{"compound": "Ag4S3O3", "space_group": "P1", "method": "GGA-PBEsol", "volume [Å³ per atom]": 16}
{"compound": "SrCa₃Cd₂O₆", "space_group": "No. 5", "method": "HSE", "volume [Å³ per atom]": 14}
{"compound": "ZrTiGeSi₃", "space_group": "No. 5", "method": "GGA-PBEsol", "volume [Å³ per atom]": 15}
{"compound": "SnPtS₃Se", "space_group": "No. 6", "method": "BEEF-vdW", "volume [Å³ per atom]": 24}
{"compound": "BaAu2In", "space_group": "R-3m", "method": "GGA-PBEsol", "volume [Å³ per atom]": 27}
{"compound": "IrPtRh₂", "space_group": "No. 10", "method": "GGA-PBEsol", "volume [Å³ per atom]": 14}
{"compound": "HfZrC", "space_group": "Pmn21", "method": "BEEF-vdW", "volume [Å³ per atom]": 17}
{"compound": "TiTaMo₂", "space_group": "No. 47", "method": "HSE", "volume [Å³ per atom]": 16}